When a Br-on-Te substitution (site 4 of 6) in Cd6HgSeTe6 (R3m) (1 out of 18) is calculated with r²SCAN, the computed widest gap in the density of states around EF is 0.524 eV and the computed highest occupied to lowest unoccupied eigenvalue gap is 0.000 eV.